PET-MAD-S 1.6 (machine-learned potential) gives a neutral antimony-on-phosphorus antisite in Al₂GaPSb₂ [#8] (pure-element reservoirs, 30-atom supercell) a defect formation enthalpy ΔHf of 0.66 eV.
DFT-r2SCAN predicts that scandium substituting for titanium in Al₉NbTi₂ [#139] (site fraction 1/8) has a substitution energy of 0.39 eV.